Computed values

DFT-HSE06 run on Si dangling bond (Si_3≡Si•) with added F near the HfO2/Si(001) interface, top interface HfO2/Si(001), no. 1, 0.6 Å on the Si side (remark: one site in one model; a nearby site is lower; a lower state of another sort isn't counted; the site was built around H, so may be tight; a lower structure may be missing; not checked against measurements) finished: binding energy E_b (> 0 if bound) with respect to the F interstitial 7.9 Å deep in Si, for E_F at the Si VBM = 2.05 eV